Computed values

[DFT-LDA] V3Ti4N7 (space group C2/m, monoclinic), under uniaxial strain of +2% in the [100] direction: D(E) averaged from about 0.4 eV below to about 0.4 eV above EF = 0.508 states/eV per atom, strain energy = 4.778 meV atom⁻¹, uniaxial stress (tension positive) = 8.214 GPa
[GGA-PBEsol] Hg2Sb2Te5 (space group P-3m1), P-3m1 order with 29% unlike pairs: D(E) averaged from about 0.4 eV below to about 0.4 eV above EF = 0.337 states/eV per atom
[DFT-LDA] ordered Hf1.5Zr1.5Al3C5 (space group P3m1, trigonal): D(E) averaged from about 0.4 eV below to about 0.4 eV above EF = 0.091 states/eV per atom
[r2SCAN meta-GGA] ordered Ta0.5Nb0.5S0.5Se1.5 (space group P3m1, trigonal), +3% biaxial strain in (0001), no Poisson relaxation (remark: doubtful): D(E) averaged from about 0.4 eV below to about 0.4 eV above EF = 0.683 states/eV per atom
[GGA-PBEsol] Sn2NiAu (space group P3m1, trigonal): D(E) averaged from about 0.4 eV below to about 0.4 eV above EF = 0.418 states/eV per atom
[GGA-PBE] In2Pt8P (space group P4/mmm, tetragonal): D(E) averaged from about 0.4 eV below to about 0.4 eV above EF = 0.399 states/eV per atom
[revPBE] NbTi3O8 (space group C2/m), -1.2% uniaxial strain along [100] (remark: doubtful): D(E) averaged from about 0.4 eV below to about 0.4 eV above EF = 0.364 states/eV per atom
[rVV10] Mo3ReO12 (space group Pm, monoclinic): D(E) averaged from about 0.4 eV below to about 0.4 eV above EF = 0.111 states/eV per atom
[DFT-LDA] CsCr2O6 (space group Fd-3m): D(E) averaged from about 0.4 eV below to about 0.4 eV above EF = 0.492 states/eV per atom, spin polarization near the Fermi level = 33.63 %, largest on-site spin moment = 0.292 μB
[vdW-DF-cx] lautite (CuAsS) (space group Pnma): D(E) averaged from about 0.4 eV below to about 0.4 eV above EF = 0.079 states/eV per atom
[r2SCAN meta-GGA] Ni3CoSi8 (space group P4/mmm, tetragonal): D(E) averaged from about 0.4 eV below to about 0.4 eV above EF = 0.158 states/eV per atom
[GGA-PBEsol] W3Ti4MoSi8 (space group Pm): D(E) averaged from about 0.4 eV below to about 0.4 eV above EF = 0.623 states/eV per atom
[DFT-LDA] WNbS4 (space group P-3m1) (remark: doubtful): D(E) averaged from about 0.4 eV below to about 0.4 eV above EF = 0.350 states/eV per atom
[GGA-PBE] Nb3Sr2BaO9 (space group P4/mmm, tetragonal) (remark: doubtful): D(E) averaged from about 0.4 eV below to about 0.4 eV above EF = 0.243 states/eV per atom
[r2SCAN meta-GGA] V2CN (space group P-3m1, trigonal), FM state: D(E) averaged from about 0.4 eV below to about 0.4 eV above EF = 0.382 states/eV per atom, spin polarization near the Fermi level = 2.30 %, largest on-site spin moment = 1.025 μB
[GGA-PBE] NbMo3N4 (space group C2/m), -1% biaxial strain in the (010) plane: D(E) averaged from about 0.4 eV below to about 0.4 eV above EF = 0.445 states/eV per atom, strain energy = 4.387 meV atom⁻¹, direction-averaged in-plane stress σip (positive for tension) = -6.914 GPa
[rev-vdW-DF2] molybdenum(IV) sulfide (space group Pa-3, cubic), under 1.5 GPa pressure: D(E) averaged from about 0.4 eV below to about 0.4 eV above EF = 0.765 states/eV per atom, spin polarization near the Fermi level = 2.66 %, largest on-site spin moment = 1.145 μB
[GFN1-xTB (tight binding)] Chevrel-phase InMo6Se8 (space group R-3, rhombohedral), +2% equibiaxial strain in (0001): D(E) averaged from about 0.4 eV below to about 0.4 eV above EF = 0.793 states/eV per atom, strain energy = 7.495 meV atom⁻¹, direction-averaged in-plane stress σip (positive for tension) = 2.470 GPa
[rev-vdW-DF2] WAsI (space group Pm, monoclinic): D(E) averaged from about 0.4 eV below to about 0.4 eV above EF = 0.515 states/eV per atom
[GGA-PBE] NiCo3Si8 (space group Cmmm, orthorhombic), under 8 GPa pressure: D(E) averaged from about 0.4 eV below to about 0.4 eV above EF = 0.264 states/eV per atom
[r2SCAN meta-GGA] IrPd7Ge2Si6 (space group Pm): D(E) averaged from about 0.4 eV below to about 0.4 eV above EF = 0.243 states/eV per atom
[PBE+D3(BJ)] ReMo2WS8 (space group P3m1, trigonal): D(E) averaged from about 0.4 eV below to about 0.4 eV above EF = 0.254 states/eV per atom, spin polarization near the Fermi level = 11.37 %, largest on-site spin moment = 0.252 μB
[r2SCAN+rVV10] ordered NbW0.5Mo0.5Se4 (space group Imm2, orthorhombic), +2% equibiaxial strain in (010) (remark: doubtful): D(E) averaged from about 0.4 eV below to about 0.4 eV above EF = 0.381 states/eV per atom
[GGA-PBEsol] cubic scandium dodecaboride, -2.25% equibiaxial strain in (110): D(E) averaged from about 0.4 eV below to about 0.4 eV above EF = 0.077 states/eV per atom, strain energy = 15.49 meV atom⁻¹, direction-averaged in-plane stress σip (positive for tension) = -13.67 GPa
[DFT-LDA] HgPt2Te3 (space group P-3m1, trigonal), -3% biaxial strain in (0001), no Poisson relaxation: D(E) averaged from about 0.4 eV below to about 0.4 eV above EF = 0.225 states/eV per atom
[GGA-PBEsol] Mo6SbSe8 (space group R-3): D(E) averaged from about 0.4 eV below to about 0.4 eV above EF = 0.406 states/eV per atom
[DFT-LDA] cementite (iron carbide) (space group Pnma, orthorhombic), uniaxially strained by +2% along [001], zero transverse strain: D(E) averaged from about 0.4 eV below to about 0.4 eV above EF = 0.807 states/eV per atom, spin polarization near the Fermi level = -33.17 %, largest on-site spin moment = 2.115 μB
[GFN1-xTB (tight binding)] VMo2WS8 (space group Imm2, orthorhombic), -2.4% equibiaxial strain in (010) (remark: doubtful: it relaxed to a cell whose proportions differ from the given one's by over 8%): D(E) averaged from about 0.4 eV below to about 0.4 eV above EF = 0.369 states/eV per atom, strain energy = 10.47 meV atom⁻¹, direction-averaged in-plane stress σip (positive for tension) = -4.423 GPa
[GGA-PBEsol] Ga3InAl2N3As3 (space group P31m, trigonal): D(E) averaged from about 0.4 eV below to about 0.4 eV above EF = 0.202 states/eV per atom
[GGA-PBE] Cu7Ag2NiPt2 (space group Pmmm, orthorhombic), -2.4% equibiaxial strain in (001): D(E) averaged from about 0.4 eV below to about 0.4 eV above EF = 0.461 states/eV per atom, strain energy = 6.864 meV atom⁻¹, direction-averaged in-plane stress σip (positive for tension) = -3.693 GPa
[TPSS] ferrosoferric oxide (space group Fd-3m, cubic), +0.8% equibiaxial strain in (110) (remark: not the ground state): D(E) averaged from about 0.4 eV below to about 0.4 eV above EF = 0.705 states/eV per atom, spin polarization near the Fermi level = -96.07 %, largest on-site spin moment = 3.496 μB; vs experiment: unstrained Fe3O4 (Fd-3m): ordered moment = 4 μB (powder, for Fe, 298 K, A (tetrahedral) site, room temperature uncertain)
[GGA-PBEsol] Ta8C5 (space group R-3m, rhombohedral): D(E) averaged from about 0.4 eV below to about 0.4 eV above EF = 0.424 states/eV per atom